DFT results

Within GGA-PBEsol, a neutral Ca-on-Ba antisite in BaSr2CaSe4 (P2/m) (32-atom cell, from the pure elements) is found to have a ΔE<sub>f</sub> of 0.0 eV.
A neutral missing Ta atom (4-fold site) in BaTa<sub>5</sub>O<sub>8</sub> (P4/m, no. 83) (28-atom supercell, referenced to the pure elements) was studied in r²SCAN, where its ΔE<sub>f</sub> equals 4.2 eV.
Neutral antisite P on the Pd sublattice in ZrPd<sub>2</sub>P<sub>2</sub> (P-3m1, no. 164) (30-atom supercell, referenced to the pure elements) was studied in PET-OMat-S (machine-learned potential), where its ΔE<sub>f</sub> equals 2.1 eV.
A neutral missing Te atom (site 5 of 5) in MgZn<sub>5</sub>SeTe<sub>5</sub> (P3m1, no. 156) (36-atom supercell, referenced to the pure elements) was studied in PET-OMat-S (machine-learned potential), where its ΔE<sub>f</sub> equals 3.1 eV.
A neutral Ba-on-Ca antisite in BaCaSb (P4/nmm) (24-atom cell, from the pure elements) was studied in r²SCAN, where its ΔE<sub>f</sub> equals 0.4 eV.
Within GGA-PBEsol, a neutral missing Ag atom (site 1 of 2) in Y<sub>4</sub>AuAg<sub>3</sub> (P4/mmm, no. 123) (32-atom supercell, referenced to the pure elements) is found to have a ΔE<sub>f</sub> of 1.5 eV.
Within DFT-LDA, neutral antisite Zn on the Al sublattice in Y<sub>2</sub>ZnAl (Fm-3m, no. 225) (32-atom supercell, referenced to the pure elements) (remark: doubtful: it includes the strain energy of another functional's geometry) is found to have a ΔE<sub>f</sub> of 0.3 eV.
Within DFT-LDA, a neutral Te-on-Sc antisite (site 2 of 2) in Sc2Bi3SbTe9 (P1) (30-atom cell, from the pure elements) (remark: doubtful: it includes the strain energy of another functional's geometry) is found to have a ΔE<sub>f</sub> of 3.6 eV.
Within r²SCAN+rVV10+SOC, a neutral Y vacancy in YAu2GaAl (P4/nmm) (30-atom cell, from the pure elements) (remark: doubtful: it includes the strain energy of another functional's geometry) is found to have a ΔE<sub>f</sub> of 4.2 eV.
A neutral missing Fe atom in barium iron tantalate (Fm-3m, no. 225) (40-atom supercell, referenced to the pure elements) was studied in MS-B86bl (remark: not the ground state; doubtful: it includes the strain energy of another functional's geometry), where its ΔE<sub>f</sub> equals 6.8 eV.
A neutral Li-on-Co antisite in Na2LiCoH6 (P-3m1) (60-atom cell, from the pure elements) was studied in HSE, where its ΔE<sub>f</sub> equals 5.8 eV.
Within GGA-PBEsol, a neutral missing Pd atom (site 5 of 5) in ScPd<sub>14</sub>Ag (P4/mmm, no. 123) (32-atom supercell, referenced to the pure elements) is found to have a ΔE<sub>f</sub> of 1.5 eV.
Within GGA-PBEsol, neutral Ar at an interstitial site in CaMnGe<sub>2</sub>O<sub>7</sub> (C2, no. 5) (33-atom supercell, referenced to the pure elements) (remark: doubtful: the cell, or its vacuum, may be too small for this result) is found to have a ΔE<sub>f</sub> of 3.7 eV.
Within GGA-PBEsol, a neutral Cd vacancy (next to 1 S and 3 Se) in Cd3ZnSSe3 (Amm2) (32-atom cell, from the pure elements) is found to have a ΔE<sub>f</sub> of 3.4 eV.
Within GGA-PBEsol, a neutral missing Ni atom in La<sub>2</sub>FeNiGe<sub>4</sub> (Amm2, no. 38) (32-atom supercell, referenced to the pure elements) (remark: doubtful) is found to have a ΔE<sub>f</sub> of 1.1 eV.
Neutral H at an interstitial site in RbScHgBr<sub>6</sub> (P312, no. 149) (27-atom supercell, referenced to the pure elements) was studied in GGA-PBEsol, where its ΔE<sub>f</sub> equals 1.3 eV.